First-principles data

| formula | symmetry | case | functional | remark | result |
|---|---|---|---|---|---|
| Sc₄IrPtGa₂ | R-3m | (0001) in-plane biaxial strain of +0.8% | DFT-PBE | - | density of states within about 0.2 eV of the Fermi level 0.486 states/eV per atom |
| SnGeBi4Te8 | - | sheet, -1% uniaxial strain in its plane, at right angles to a shortest lattice vector | DFT-PBEsol | doubtful: the gap is so narrow that the bands may be inverted | hole mass (harmonic mean over directions) 0.337 m_e |
| Hf₃N₄ | I-43d | - | DFT-PBEsol | - | formation energy -1.46 eV per atom |
| TiS₂ | - | free-standing 2D crystal | MS2 | - | ionization energy 7.06 eV |